Q: What does r2SCAN meta-GGA give for intermetallic FeNi$_{5}$Zn$_{4}$ (space group P4/mmm)?
A: The unscreened plasma energy of free electrons is 5.52 eV, the least unscreened plasma energy over polarisations is 5.18 eV, the lowest plasmon is 12.77 eV, the plasmonic quality −ε1/ε2 at 633 nm is 0.48, the sunlight absorbed by an opaque piece is 36 % and the daylight through a 10 nm film is 29 %.

Q: What does r2SCAN meta-GGA give for intermetallic RhPtZn$_{6}$ (space group Fmmm)?
A: The unscreened plasma energy of free electrons is 6.49 eV, the least unscreened plasma energy over polarisations is 5.64 eV, the lowest plasmon is 14.12 eV, the plasmonic quality −ε1/ε2 at 633 nm is 0.88, the sunlight absorbed by an opaque piece is 29 % and the daylight through a 10 nm film is 30 %.

Task: estimate the r2SCAN meta-GGA result for intermetallic La$_{8}$Mg$_{2}$Al (space group C2/m).
Answer: unscreened plasma energy of free electrons 2.38 eV, least unscreened plasma energy over polarisations 2.06 eV, lowest plasmon 10.46 eV, plasmonic quality −ε1/ε2 at 633 nm 0.51, sunlight absorbed by an opaque piece 33 % and daylight through a 10 nm film 21 %

Q: What does r2SCAN meta-GGA give for CaAg4In2 (space group R-3m)?
A: The unscreened plasma energy of free electrons is 5.71 eV, the least unscreened plasma energy over polarisations is 4.80 eV, the lowest plasmon is 7.74 eV, the plasmonic quality −ε1/ε2 at 633 nm is 1.9, the sunlight absorbed by an opaque piece is 24 % and the daylight through a 10 nm film is 43 %.

Task: estimate the r2SCAN+rVV10 result for CaLa2As3 (space group P-3m1).
Answer: unscreened plasma energy of free electrons 2.59 eV, least unscreened plasma energy over polarisations 2.30 eV, lowest plasmon 10.37 eV, sunlight absorbed by an opaque piece 65 %, daylight through a 10 nm film 62 % and width of hyperbolic range 0.00 eV

Q: What does r2SCAN meta-GGA give for intermetallic CaIrIn (space group Pnma)?
A: The unscreened plasma energy of free electrons is 4.22 eV, the least unscreened plasma energy over polarisations is 3.86 eV, the lowest plasmon is 11.35 eV, the plasmonic quality −ε1/ε2 at 633 nm is 0.14, the sunlight absorbed by an opaque piece is 40 % and the daylight through a 10 nm film is 22 %.

Q: What does r2SCAN meta-GGA give for zirconium iron germanide (ZrFe$_{3}$Ge$_{2}$) (space group P6$_{3}$/mmc)?
A: The unscreened plasma energy of free electrons is 3.36 eV, the least unscreened plasma energy over polarisations is 2.91 eV, the lowest plasmon is 17.97 eV, the plasmonic quality −ε1/ε2 at 633 nm is 0.23, the sunlight absorbed by an opaque piece is 43 % and the daylight through a 10 nm film is 26 %.

Task: estimate the r2SCAN meta-GGA result for Rh2SiSb (space group P21/m).
Answer: unscreened plasma energy of free electrons 3.78 eV, least unscreened plasma energy over polarisations 2.51 eV, lowest plasmon 19.51 eV, sunlight absorbed by an opaque piece 49 %, daylight through a 10 nm film 22 % and width of hyperbolic range 0.00 eV

Task: estimate the r2SCAN meta-GGA result for intermetallic La$_{6}$CoSn$_{2}$ (space group Fm$\bar{3}$m).
Answer: unscreened plasma energy of free electrons 2.74 eV, lowest plasmon 9.58 eV, plasmonic quality −ε1/ε2 at 633 nm 0.01, sunlight absorbed by an opaque piece 44 %, daylight through a 10 nm film 30 % and mean interband ε2 from 800 to 2500 nm 38

Task: estimate the r2SCAN meta-GGA result for Hf6CO (space group C2/m).
Answer: unscreened plasma energy of free electrons 3.09 eV, least unscreened plasma energy over polarisations 2.44 eV, lowest plasmon 17.50 eV, sunlight absorbed by an opaque piece 45 %, daylight through a 10 nm film 24 % and width of hyperbolic range 0.00 eV

Q: What does r2SCAN meta-GGA give for intermetallic YIn$_{2}$ (space group I4$_{1}$/amd)?
A: The unscreened plasma energy of free electrons is 3.38 eV, the least unscreened plasma energy over polarisations is 2.36 eV, the lowest plasmon is 12.28 eV, the plasmonic quality −ε1/ε2 at 633 nm is 0.37, the sunlight absorbed by an opaque piece is 35 % and the daylight through a 10 nm film is 20 %.

Task: estimate the r2SCAN meta-GGA result for intermetallic SrAg$_{3}$In$_{3}$ (space group Pmmn).
Answer: unscreened plasma energy of free electrons 4.62 eV, least unscreened plasma energy over polarisations 3.99 eV, lowest plasmon 10.10 eV, plasmonic quality −ε1/ε2 at 633 nm 0.91, sunlight absorbed by an opaque piece 28 % and daylight through a 10 nm film 27 %